r2SCAN+rVV10 run on MgZnP2Se6 (P21) finished: magnetic moment per atom = 0.00 Bohr magnetons per atom
r2SCAN run on KHg4In2 (I4/mmm) finished: magnetic moment per atom = 0.00 Bohr magnetons per atom
r2SCAN run on Sc6Cu3Ga (P4/nmm, no. 129) (remark: the magnetic order is undecided) finished: magnetic moment per atom = 0.15 Bohr magnetons per atom
r2SCAN+rVV10 run on ScSbO4 (P2/c, no. 13) finished: magnetic moment per atom = 0.00 Bohr magnetons per atom
r2SCAN run on Sr3Ca4O5(O2)2 (I4/mmm) finished: magnetic moment per atom = 0.00 Bohr magnetons per atom
r2SCAN+D4 run on AlGeH3CO3 (R-3, no. 148) finished: magnetic moment per atom = 0.00 Bohr magnetons per atom
r2SCAN run on Ba7EuZr2Ti6O24 (R3m, no. 160) (remark: the magnetic order is undecided) finished: magnetic moment per atom = 0.17 Bohr magnetons per atom
r2SCAN run on BeCO3 (R-3c) finished: magnetic moment per atom = 0.00 Bohr magnetons per atom
HSE06 run on LaHfNbO6 (Pna21, no. 33) finished: magnetic moment per atom = 0.00 Bohr magnetons per atom
r2SCAN run on NbO(PO4) (P212121, no. 19) finished: magnetic moment per atom = 0.00 Bohr magnetons per atom
MS2 run on CuBe5 (F-43m) finished: magnetic moment per atom = 0.00 Bohr magnetons per atom
r2SCAN run on BaIrSi (Cmce, no. 64) finished: magnetic moment per atom = 0.00 Bohr magnetons per atom